First-principles data

β-ZrF₄ (1̄11) surface, ligand transfer F* + Si(CH3)4 → CH3* + SiF(CH3)3, which hands CH3 to a top Zr atom (originally bonded to 6 F), periodic surface cell, 1.80 nm² in area
functional: r2SCAN+rVV10
ZPE correction to E_a (from the adsorbed state): -0.01 eV
zero-point vibrational energy correction to the TS energy, with separated reactants as the zero of energy: 0.00 eV
ZPE correction to E_ads before reaction: 0 eV
ZPE(separated products) − ZPE(separated reactants): -0.05 eV

gas-phase silylation Rh(cod)Cp + SiH4 → Rh(SiH3)(cod) + CpH, cod: 1,5-cyclooctadiene
functional: PW6B95-D3(BJ) on a saddle from the learned potential OrbMol-v2
remark: not checked against measurements; DFT didn't confirm this saddle
zero-point-exclusive TS energy relative to the reactants at infinite separation (S = 0 path, elementary step 1 of 2): 70.0 kJ mol⁻¹

reaction Rh(Me-amd)(CO)2(g) + 3 O2(g) → Rh(s) + 4 CO2(g) + 2 HCN(g) + 7/2 H2(g), Me-amd: N,N'-dimethylacetamidinate
functional: RPBE//rev-vdW-DF2
remark: this method missed its lab check, putting depositions too far uphill
reaction energy without zero-point or thermal corrections: -9.50 eV
ΔG at 200 °C with each gas at 1 bar: -13.44 eV
ΔG at 300 °C with each gas at 1 bar: -14.10 eV
ΔG at 400 °C with each gas at 1 bar: -14.77 eV

WF₆ adsorbed on freestanding graphene, undissociated, 0.77 molecules/nm²
functional: RPBE-D3//r2SCAN+rVV10
remark: not checked against measurements
adsorption energy E_ads (negative = exothermic): -0.35 eV